Simulation summary

Formula, Symmetry, Case, Method, Remark, Result
Ni12P5, No. 87, -, r²SCAN, -, "hyperbolic bandwidth 0.00 eV; chroma C* 7; L* colour parameter 77; a* (CIE 1976 L*a*b*) 0.00; b* 7; minimum principal-axis plasma energy ħω_p,min 2.98 eV"
IRaTe, No. 12, -, r²SCAN+rVV10, -, D_calc 6.41 g/cc; decomposition energy (negative if stable) -16 meV/atom; cohesive energy 3.61 eV atom⁻¹
Cu2GeSbSr, No. 129, "wavelength: 532, thickness: 10", GGA-PBEsol, -, b* -2; chroma C* 4; solar absorptance α_s (flat surface) 44 %; light transmittance τ_v of a layer of thickness 10 nm under daylight illumination 38 %; hyperbolic bandwidth 0.00 eV; variation of reflectance R with polarisation at 532 nm 12 points
Bi2ClInS4, No. 12, -, r²SCAN+rVV10, without LO-TO splitting, highest-frequency Γ mode without LO–TO splitting 300 cm⁻¹
AsGaPd5, No. 123, -, r²SCAN, -, solar absorptance α_s (flat surface) 36 %; plasmonic quality factor −ε_1/ε_2 at 633 nm 0.30; reflectance at 633 nm 67 %; light transmittance τ_v of a layer of thickness 10 nm under daylight illumination 18 %; variation of reflectance R with polarisation at 633 nm 1 points; ratio of the second-largest to the largest principal plasma energy 0.89
NdRe6Si2, No. 139, -, GGA-PBEsol, 4f moments left out, net magnetic moment μ 0.00 μ_B/atom
Ga2MgPt, No. 216, -, r²SCAN, -, net magnetic moment μ 0.00 μ_B/atom
Cd5I2Se4, No. 6, -, "r²SCAN, averaged at 300 K", -, average hole effective mass 1.99 m0
ordered Hf0.25Zr0.75Fe2, No. 160, -, r²SCAN, -, net magnetic moment μ 1.20 μ_B/atom
hafnium indium carbide MAX phase, -, -, r²SCAN, -, lowest principal value of ρ_e-ph at room temperature from the r2SCAN functional 9.21 μΩ·cm
Ca2F2MnSb2Zn, No. 160, -, HSE06, -, calculated electronic band gap 1.20 eV
lithium pertechnetate, No. 227, -, r²SCAN, -, "clamped-ion dielectric permittivity ε(∞) 2.87; lowest optic-mode frequency ω_opt,min 95 cm⁻¹; top of the phonon spectrum at Γ with the LO–TO correction applied 993 cm⁻¹; ν(Li) for oscillation in unison with its own images 316 cm⁻¹"
B4Co4Gd, No. 86, -, r²SCAN, -, shear modulus of elasticity 123.4 GPa; Young modulus 313 GPa
Pb2ScF7, Immm, -, r²SCAN, -, "clamped-ion dielectric permittivity ε(∞) 3.38; lowest optic-mode frequency ω_opt,min 29 cm⁻¹; phonon ω_max 462 cm⁻¹"
ThIrP, P-6m2, "wavelength: 633, thickness: 10", GGA-PBEsol, -, b* -3; chroma C* 6; solar absorptance α_s (flat surface) 50 %; light transmittance τ_v of a layer of thickness 10 nm under daylight illumination 39 %; hyperbolic bandwidth 0.00 eV; variation of reflectance R with polarisation at 633 nm 7 points
NOs4Re3, No. 187, -, r²SCAN, -, cell volume per atom 13.1 A^3/atom